Formula  Symmetry  System  observed  Method  Remark  Result
FePd2Au  P4/mmm  neutral O interstitial, 32-atom cell  -  PBEsol  -  electronic density of states near the Fermi level (within about 0.4 eV) 0.684 states/eV per atom; spin polarization near EF -49.65 %; net spin magnetization integrated over the cell 29.38 μ_B; highest spin magnetic moment among all atomic sites 3.073 μ_B
WPt₂Ge₃  Pmc2₁  -  -  PBEsol  -  E_form -0.3 eV atom⁻¹
Zn5S4Te  I-4  neutral H interstitial, 30-atom cell  -  r²SCAN  -  net spin magnetization integrated over the cell 1 μ_B; highest spin magnetic moment among all atomic sites 0.399 μ_B
TaNi₄Ga  C2/m  (010) surface, 7.8 Å slab  -  PET-OMat-S (machine-learned potential)  -  surface energy γ 2.2 J m⁻²
ZrRhCuIn  F4̄3m  (110) surface, 9.1 Å slab  -  PBEsol  -  calculated band gap 0.0 eV
MgHg2Zn2Se5  I-4m2  (100) surface, 4.2 Å film  -  PBEsol+D3(BJ)  -  electron affinity (EA) 3.9 eV
HgMgZn₂Te₄  Pm  -  -  PBEsol  -  me* 0.08 m_0
AlGa₄NP₄  P1  -  -  MACE-MPA-0+D3(BJ) (machine-learned potential)  -  E_form -0.4 eV atom⁻¹
indium germanate  Fd3̄m  As-on-O substitution (AsO) (4-fold site), substituted fraction x = 1/28  undoped In2Ge2O7 (C2/m): band gap 4.43 eV  HISS  doubtful  calculated largest eigenvalue gap in the neighborhood of the Fermi level 1.830 eV
Mn₄FeNi₅  C2/m  (100) surface, 11.5 Å slab  -  HSE06  -  electronic density of states near the Fermi level (within about 0.2 eV) 0.146 states/eV per atom; spin polarization near EF 80.62 %; highest spin magnetic moment among all atomic sites 4.211 μ_B
A15 Ti₃Au  -  Ni-on-Au substitution (NiAu), 12.5% Ni-doped  -  r²SCAN  -  a-axis lattice constant 5.065 angstrom; avg. dopant–NN distance (12 neighbors) 2.782 angstrom; relative change in mean atomic volume -1.137 %
magnesium orthosilicate  Cmc2₁  Ir-on-Mg substitution (IrMg) (4-fold site), substituted fraction x = 1/12  -  r²SCAN  -  net spin magnetization integrated over the cell 1 μ_B; highest spin magnetic moment among all atomic sites 0.574 μ_B
Cs₂K₂HgAs₂  R3̄m  neutral missing Hg atom (VHg), 28 atoms per supercell, pure elements as reference  -  PBEsol  -  defect formation enthalpy ΔHf 1.7 eV
Cd₂Hg₂ZnS₅  I4̄m2  -  -  LDA  -  hole effective mass mh* harmonically averaged over directions 0.180 m_0
sodium zinc arsenate  I4̄  -  -  PBEsol  without LO-TO splitting  highest Γ-point phonon frequency 807 cm^-1
beta-iron disilicide  -  -  formation enthalpy -19.4 kcal/mol, or -0.28 eV/atom (β-lebeauite, 298 K)  r²SCAN  -  E_form -0.3 eV atom⁻¹